DFT results

SiHI adsorbed on the Si/Ti-terminated Ti$_5$Si$_3$(0001) surface
functional: optB88-vdW//rev-vdW-DF2
remark: the same calculation in rev-vdW-DF2 missed its lab check; the program warned about an electronic state
formation energy referenced to gas-phase SiH$_4$, HI and H$_2$: -2.73 eV

the reaction CHC* → CH* + C* on Si-terminated NbSi2(10-12)
functional: harmonic transition-state theory on r2SCAN+rVV10//rev-vdW-DF2
remark: the same calculation in rev-vdW-DF2 missed its lab check on barriers
log10 k$_{fwd}$ (s⁻¹) at 200 °C: 0.1
log10 k$_{fwd}$ (s⁻¹) at 300 °C: 2.4
log10 k$_{fwd}$ (s⁻¹) at 400 °C: 4.1
lg(k$_{rev}$/s⁻¹) at 300 °C, site-normalised, unit coverages: 5.5

CH$_3$C(CH)CH$_2$* + O* → CH$_3$C(CH)CH* + OH* step on the (321) surface of Mo
functional: optB88-vdW//rev-vdW-DF2
remark: not checked against measurements
reaction energy at infinite separation of the adsorbed species: 0.13 eV

gaseous Sb(SiMe3), name: (trimethylsilyl)antimony
functional: binary-encounter-Bethe (BEB) theory on Hartree-Fock orbitals with an ωB97M-V threshold
remark: not checked against measurements
ionization rate constant K$_{iz}$ for Maxwellian electrons at T$_e$ = 2 eV: 1.4e-15 m³/s
ionization rate constant K$_{iz}$ for Maxwellian electrons at T$_e$ = 3 eV: 7.8e-15 m³/s
ionization rate constant K$_{iz}$ for Maxwellian electrons at T$_e$ = 5 eV: 3.7e-14 m³/s
ionization rate constant K$_{iz}$ for Maxwellian electrons at T$_e$ = 10 eV: 1.5e-13 m³/s

OH⁻ attack on Ge(SiH$_3$)$_2$F–H (molecular model of SiGe) in water with rupture of the Ge–H bond, 3 extra explicit H2O, [etchant] = 1 M, associative pathway
functional: PBE0-D3(BJ)/SMD//B3LYP-D4
remark: this method missed its lab check
ΔG(separated reactants → reactant complex) at 25 °C: 32.5 kJ mol⁻¹
G(adduct intermediate) − G(separated reactants) at 25 °C: -2.0 kJ mol⁻¹
G$_{rel}$ of TS2 (Ge-H scission, 2 H transfers, T = 25 °C, isolated reactants as zero): 86.4 kJ mol⁻¹
ΔG of the product complex vs. separated reactants (25 °C): -6.4 kJ mol⁻¹

wurtzite AlN with Cr on 4.17% of the cation sites, stress-free, one quasi-random Al46Cr2N48 cell
functional: r2SCAN
longitudinal wave velocity along the c axis at constant electric displacement: 10.79 km/s

tetragonal ZrO$_2$ (P42/nmc), epitaxially strained to the (101) plane of the polar phase at +3% biaxial strain, in its own lowest-energy orientation
functional: LDA
remark: the same calculation in r2SCAN+rVV10 missed its lab check; the tetragonal cell is distorted, and is tetragonal only on average
direction-averaged clamped-strain static permittivity: 30.4
clamped static out-of-plane κ for a fourfold axis about 45° to the film normal: 25.7
smallest principal component of the clamped static dielectric tensor: 20.7
intermediate principal low-frequency dielectric constant at constant strain, ionic plus electronic: 33.1
maximum principal static dielectric constant, strain-clamped: 37.6

the reaction AlH(CH3)2Cl* + Rh(CO)2* → Rh(CH3)(CO)2* + AlH(CH3)Cl* on Al/Rh-terminated RhAl(110)
functional: harmonic transition-state theory on RPBE//rev-vdW-DF2
remark: the barrier may be far too high, as the path may not begin at the reactant's lowest pose
lg(k$_{rev}$/s⁻¹) at 300 °C, site-normalised, unit coverages: 0.8

cyclo[CCH$_2$CH$_2$CH(O)CHCH$_2$CH$_2$CH]* → cyclo[CCH(O)CH$_2$CH$_2$CCHCH$_2$CH$_2$]* + H* on Ru(0001)
functional: optB88-vdW//rev-vdW-DF2
remark: the same calculation in rev-vdW-DF2 missed its lab check
reaction barrier measured from the adsorbed reactant: 0.31 eV

a-In-Zn-O (cation ratio In:Zn = 1:2), In atom (bonded to 6 O at 2.13 to 2.34 Å), quenched sample no. 1, free of defects
functional: LAK on r2SCAN geometries
remark: such values missed their lab check, which had only other elements; a learned potential made the glass
¹¹⁵In quadrupolar coupling constant C_Q: -77 MHz

interstitial O$_2$ in amorphous InGaZnO_x (In:Ga:Zn = 2:1:3), at a site beside a void where it rests at charge 0 as a triplet O2 molecule, with O bonded to Zn at 2.32 Å, and O bonded to Zn at 2.35 Å
functional: HSE06 (relaxed in HSE06)
remark: a learned potential made the glass; not checked against measurements, and a related check on crystals missed; one site in one model; includes a lasting rearrangement of the glass
E$_{CBM}$ - E(0/2−): 0.92 eV
E$_{CBM}$ - E(0/−): 0.92 eV

As–Ta pair (neutral atoms, isolated), lowest-energy state found, classical scattering from the repulsive branch, as a function of c.m. collision energy
functional: scalar-relativistic ωB97M-V
remark: not checked against measurements
σ$_{MT}$(E = 100 eV): 4.69 Å²
σ$_{MT}$(E = 300 eV): 2.99 Å²
σ$_{MT}$(E = 1000 eV): 1.69 Å²
σ$_{MT}$(E = 3000 eV): 0.947 Å²

a-InGaZnO$_4$, O atom (bonded to 1 In, 1 Ga and 2 Zn at 1.91 to 2.25 Å), quenched sample no. 4, free of defects
functional: r2SCAN
remark: such values missed their lab check; a learned potential made the glass
NQCC C_Q for ¹⁷O: 3.36 MHz
η$_Q$: 0.67

the gas-phase ion-pair formation e⁻ + PdI → Pd⁺ + I⁻ + e⁻
functional: r2SCAN-D4//ωB97X-D3(BJ)
remark: not checked against measurements
0 K thermochemical threshold energy: 7.74 eV

Si$_{0.5}$Ge$_{0.5}$(100)-(2×1):Cl (1 Cl per dimer atom), reaction SiH2Cl2 → SiH2Cl* + Cl* (opening one of the surface's Si-Ge bonds), A = 1.22 nm² per cell
functional: optB88-vdW//r2SCAN+rVV10
remark: not checked against measurements; one random arrangement of the alloy
energy change of reaction from isolated reactants to adsorbed products: 1.04 eV

H$_3$O⁺-promoted hydrolysis of the Si–N bond of the Si3N4 model cluster Si(NHSiH$_3$)(OH)$_2$-NHSiH$_3$ in water, 3 extra explicit H2O, [etchant] = 1 M, associative pathway
functional: LC-ωPBE-D3(BJ)/SMD//B3LYP-D4
remark: this method missed its lab check; in ωB97M-V/SMD it lies below a neighboring minimum, so is no barrier from that side
free energy of the hydrogen-transfer transition state TS2 with respect to the isolated reactants at 25 °C: 31.8 kJ mol⁻¹
Gibbs energy ΔG of transition state 3 (hydrogen transfer step) with respect to infinitely separated reactants at 25 °C: 41.6 kJ mol⁻¹

the gas-phase dissociative electron attachment e⁻ + GeCl2(NEt2) → GeCl2⁻ + NEt2
functional: PBE0-D3(BJ)//ωB97X-D3(BJ)
remark: not checked against measurements
0 K thermochemical threshold energy: -0.25 eV

dissociative electron ionisation of an isolated TiCl$_4$(NH$_3$) molecule into TiCl$_4$⁺, neutral NH$_3$ and 2 outgoing electrons
functional: r2SCAN-D4//ωB97X-D3(BJ)
remark: not checked against measurements
0 K thermochemical threshold energy: 11.76 eV

4H-SiC (P63mc), P on Si's site next to interstitial N, 4H polytype, charge 0, on the Si site with 4 C at 1.89 to 1.90 Å
functional: r2SCAN
atoms-in-molecules (AIM) charge of one carbon atom 1.9 Å from the defect's center: -2.46 e
atoms-in-molecules (AIM) charge of one carbon atom 2.0 Å from the defect's center: -1.61 e
mean QTAIM charge q(C) of 2 atoms 2.2 Å from the centre of the defect: -2.54 e
atoms-in-molecules (AIM) charge of one silicon atom 2.3 Å from the defect's center: 2.73 e
mean QTAIM charge q(Si) of 2 atoms 2.9 Å from the centre of the defect: 2.76 e
mean QTAIM charge q(Si) of 3 atoms 3.1 Å from the centre of the defect: 2.72 e

gaseous C2F5CN⁻, doublet, much stretched, anion of: pentafluoropropionitrile
functional: ωB97X-D3(BJ)
least positive Hirshfeld partial charge among the fluorine atoms: -0.46 e
highest q$_{Hirshfeld}$ among the F atoms: -0.09 e
least positive Hirshfeld partial charge among the carbon atoms: -0.03 e
highest q$_{Hirshfeld}$ among the C atoms: 0.18 e
Hirshfeld partial charge on nitrogen: -0.30 e
lowest Hirshfeld spin population (N$_α$ − N$_β$) on one F atom: 0.01

LaErO$_3$ with the perovskite structure, Pnma, cell relaxed at zero pressure, pseudocubic frame with a ≤ b ≤ c
functional: PBEsol on r2SCAN+rVV10 geometries
remark: not checked against measurements
average Born effective charge of La along the a axis: 4.29 e
bb component of the Born effective charge tensor averaged over La sites: 4.29 e
average Born effective charge of La along the c axis: 3.75 e
average Born effective charge of Er along the a axis: 3.95 e
bb component of the Born effective charge tensor averaged over Er sites: 3.95 e
average Born effective charge of Er along the c axis: 3.86 e

aqueous-phase reaction C$_5$H$_{11}$NO$_2$S = C$_5$H$_{10}$NO$_2$S⁻ + H⁺, ligand, in any protonation state: L-methioninate
functional: DLPNO-CCSD(T)/CBS//B3LYP-D4 plus ωB97M-V/SMD solvation with no outer waters and a literature proton hydration energy
remark: the same calculation in ωB97M-V/SMD missed its lab check; the method's mean absolute error on like measurements is 3.2 log units
ionisation constant pKa at 25 °C: 11.0

the third intermediate in the aqueous cleavage of the Si-N bond of Si(NH2)3-NHSiF3 (a cluster model of silicon nitride) by HF, 3 further explicit waters, etchant at 1 mol/L, associative path; at this point: adduct
functional: B3LYP-D4/C-PCM
Si(central)–N(leaving) bond length: 1.835 Å

abstraction reaction AlH(CH$_3$)$_2$ + H → AlH(CH$_2$)(CH$_3$) + H$_2$ in the gas phase
functional: transition-state theory with Eckart tunneling on ωB97M-V//ωB97X-D3(BJ)
common logarithm of the high-pressure limiting rate coefficient in cm³ molecule⁻¹ s⁻¹ at 100 °C: -14.6
common logarithm of the high-pressure limiting rate coefficient in cm³ molecule⁻¹ s⁻¹ at 200 °C: -13.8
common logarithm of the high-pressure limiting rate coefficient in cm³ molecule⁻¹ s⁻¹ at 300 °C: -13.2
common logarithm of the high-pressure limiting rate coefficient in cm³ molecule⁻¹ s⁻¹ at 400 °C: -12.7

wurtzite Ga$_{0.75}$Sc$_{0.25}$N alloyed with Y at 4.17% of the cation sites, stress-free, one Ga$_{34}$Sc$_{12}$Y$_2$N$_{48}$ SQS, homogeneous ferroelectric reversal along the path through the layered-hexagonal nonpolar reference
functional: LDA
½ΔP on switching, c-axis component: 119.4 μC/cm²

Si vacancy with added 2 H near the interface of SiO2 on Si(001) (model 3), z = 3.4 Å into Si, with z = 0 at interface 1
functional: HISS
remark: one site in one model; a metastable level in HSE06; includes a wider rearrangement of the stack; the same calculation in HSE06 missed its lab check
(+2/+1) charge transition level above the Si VBM: 0.11 eV
(+1/0) charge transition level above the Si VBM: 0.14 eV

zinc blende GaP (No. 216), gallium–phosphorus divacancy (VGa–VP), charge -1, spin 1/2, about Cs symmetry, nucleus: P with 4 Ga at 2.36 to 2.37 Å, 5.84 Å from the atom with the most spin, mean of 2 alike
functional: PBEsol on HSE06 geometries
remark: this charge is never the stable one
Voronoi atomic spin population ρ: 0.009 electrons

surface reaction CH$_2$NCH_ads → CH$_2$N_ads + CH_ads at the Al-terminated (001) surface of θ-CuAl$_2$
functional: RPBE//rev-vdW-DF2
remark: not checked against measurements
reaction energy at infinite separation of the adsorbed species: -0.74 eV

reaction Mo(CH3C(CH2)(CH3)N)* → Mo* + CH3C(CH2)(CH3)N* on Si-terminated hexagonal MoSi2(10-11)
functional: optB88-vdW//rev-vdW-DF2
remark: the same calculation in rev-vdW-DF2 missed its lab check; the saddle has no imaginary mode on a rigid slab; the surface itself rearranges; the barrier may be too low, as DFT didn't follow the whole path; a much lower path may exist
reaction barrier measured from the adsorbed reactant: 1.46 eV

amorphous mixed oxide of indium, gallium and zinc in the atomic proportions 1:1:2, Ga atom (bonded to 4 O; 3.47 Å from the defect) at an O vacancy (charge 0; the missing O was bonded to 2 In and 2 Zn; nearest metals Zn at 1.7 Å, In at 1.7 Å, In at 2.3 Å, Zn at 3.0 Å and Ga at 3.5 Å)
functional: LAK on r2SCAN geometries
remark: such values missed their lab check; a learned potential made the glass; the structure isn't a minimum in HSE06
⁷¹Ga quadrupolar coupling constant C_Q: 17.6 MHz

Si substituting for W in free-standing monolayer 2H-WS$_2$
functional: rev-vdW-DF2
remark: such values missed their lab check
E(−/2−) - E$_{VBM}$: 1.81 eV
E$_{CBM}$ - E(−/2−): 0.05 eV
CTL (-1/-2) w.r.t. vacuum: -4.11 eV

diamond cubic Si (Fd-3m), Pt on Si's site, charge +1, spin 1/2, about C3v symmetry, nucleus: Si with 4 Si at 2.35 to 2.36 Å, 5.88 Å from the atom with the most spin, mean of 3 alike
functional: r2SCAN on HSE06 geometries
remark: the isotropic part lacks core polarization
isotropic hyperfine constant a(²⁹Si): -5.91 MHz
b(²⁹Si) (A∥ = a + 2b): -1.40 MHz